We ran DFT-LDA on Rh2CdPbGe2 [Cm, monoclinic] and found that its E_form is -0.2 eV atom⁻¹.

We ran GGA-PBEsol on Va_N⁰ (next to 2 Ge and 1 Sn) in Sn3Ge3N8 [P-6, hexagonal] (28 atoms per supercell, pure elements as reference) and found that its defect formation energy is 1.6 eV.

We ran PBE+D3(BJ) on Sb_Sn in HfSnSe4 [P-3m1, trigonal] (1 of 4 replaced) (remark: doubtful) and found that its substitution energy E_sub is 0.8 eV.

When the (11-20) face of Cd2Zn3S3Te2 [R3m, rhombohedral] (6.3 Å slab) is calculated with GGA-PBE, the electron affinity (EA) is 3.8 eV.

When Pb2GeSi3C3Sn3 [Cm] is calculated with r2SCAN meta-GGA, the ρ_calc is 6.205 g/cm^3, the mean nearest-neighbor separation is 2.174 angstrom, the lattice parameter a is 18.16 angstrom, the b lattice parameter is 3.384 angstrom, the c lattice constant is 8.811 angstrom and the interaxial angle β in the conventional cell is 107.8 degrees.

We ran r²SCAN+rVV10 on SiSn [P-6m2] and found that its calculated direct band gap is 0.296 eV.

We ran PBE+D3(BJ) on H_i⁰ in MoWS2Te2 [P-6m2, hexagonal] (biaxially strained by -0.75% in the (0001) plane (ordered-cell indices), supercell of 24 atoms, chemical potentials of the pure elements) and found that its defect formation energy is 0.2 eV.

When Ga_In⁰ (site 1 of 2) in InGaAl2N4 [Cm, monoclinic] (32-atom supercell) is calculated with GGA-PBEsol, the avg. 1NN radial relaxation around the defect (+ outward, − inward) is -0.149 angstrom and the largest displacement of a host atom is 0.160 angstrom.

When the (1 0 0) face of scrutinyite (PbO2) (10.1 Å slab) is calculated with GGA-PBE, the electron affinity (EA) is 7.5 eV.

When a (001) film of CoO (approximately 12 Å thick, with Mg on the outermost Co sites) is calculated with GGA-PBEsol, the E_vac − EF is 2.9 eV.

When the (11-20) face of InGaAs2 [P3m1, trigonal] (10.3 Å slab) is calculated with BLYP, the ionization energy is 4.7 eV.

When MoW3Se12 [P4, tetragonal] is calculated with GFN1-xTB (tight binding), the hole conductivity effective mass (directional harmonic mean) is 0.810 m₀ and the ω_max(Γ) of the simulation cell is 392.3 cm^-1.

We ran optB88-vdW on Zn_S⁰ (site 1 of 3) in 6H-ZnS (36-atom supercell) (remark: doubtful: the moment doesn't fit the electron count, so bands are partly filled on this k-mesh) and found that its calculated maximum gap around the Fermi energy is 1.416 eV and its calculated energy gap between occupied and unoccupied states is 0.000 eV. As measured, undoped ZnS (6H, P63mc) has a band gap of 3.84 eV.

When a neutral Zn interstitial in CdZnSe2 [P3m1] (32-atom cell, from the pure elements) is calculated with GGA-PBE (remark: doubtful: it includes the strain energy of another functional's geometry), the defect formation energy is 2.1 eV.

When the (100) surface of Cd2Zn3Se4Te [Imm2] (6.3 Å film) is calculated with LAK (remark: doubtful: it includes the strain energy of another functional's geometry), the surface formation energy is 0.4 J m⁻².

We ran HSE06@PBE on WMoTe4 [Pmmn, orthorhombic] and found that its calculated direct band gap is 1.266 eV.